Calculated properties

formula, space group, system, functional, result
BaAg2MgV2O8, P-3, -, r²SCAN, total (electronic + ionic) dielectric constant 14.6
orthorhombic BiPtSr, Pnma, -, r2SCAN+rVV10, solar absorptance of a flat surface 53 %; spectrally averaged (400–700 nm) volume-normalised absorption of a small nanosphere in water 14.7 μm² per μm³
trigonal TiP₂O₆F₂, P-3m1, -, vdW-DF3-opt2, theoretical energy gap 2.36 eV
orthorhombic ordered In₀.₅Ga₀.₅Br, Pmma, -, HSE06, theoretical lowest direct bandgap 1.59 eV
Sn2I3Br, P21/m, -, r2SCAN+rVV10, volume 37.7 Å³/atom
LaPt2CdIn, I-4m2, element: La, "PBEsol, harmonic", "lowest zone-centre optic phonon wavenumber calculated with PBEsol (negative when imaginary) 59 cm⁻¹; ω_max(Γ) (PBEsol, no NAC) 165 cm⁻¹; minimum phonon wavenumber over wave vectors that double the unit cell (DFT-PBEsol, negative when imaginary) 24 cm⁻¹; GGA-PBEsol frequency of the leading phonon instability (negative, 0 if absent) 0 cm⁻¹; PBEsol highest phonon frequency ω_max 192 cm⁻¹; average phonon frequency (PBEsol) 99 cm⁻¹"
tetragonal OsBaN, P4/mmm, -, r2SCAN+D3, ρ 8.80 g/cm^3; energy relative to competing phases 320 meV atom⁻¹; density of states at the Fermi level 0.42 per eV per atom
rhombohedral BaTl₂Te₂, R-3m, -, r2SCAN+rVV10, theoretical energy gap 1.56 eV
monoclinic Cs₄N₆O₃C₃, Pm, -, HSE06, theoretical lowest direct bandgap 5.39 eV
trigonal Al₂CuSe₃Br₂, P-3m1, -, r2SCAN+rVV10, net spin moment 0.00 Bohr magnetons per atom
orthorhombic NbO₂F, Pmma, -, r²SCAN, volume 15.0 Å³/atom
UIr2B2C, I4/mmm, "wavelength: 633, thickness: 10", "r2SCAN, from the optical spectrum", "ω_p,intra 3.79 eV"
MgCu2-type Al₂Sc, -, -, r²SCAN, net spin moment 0.00 Bohr magnetons per atom
orthorhombic CdAtIO₆, P2₁2₁2₁, -, "r2SCAN, of the electrons alone, at long wavelengths", optical anisotropy Δn 0.064; refractive index n 2.135
orthorhombic GaNaCs₂As₂, Ibam, -, r2SCAN+rVV10, ρ 4.59 g/cm^3; energy relative to competing phases -50 meV atom⁻¹; energy of cohesion 2.65 eV per atom
rhombohedral Ti₂MgCaO₆, R-3, -, r²SCAN, volume 11.2 Å³/atom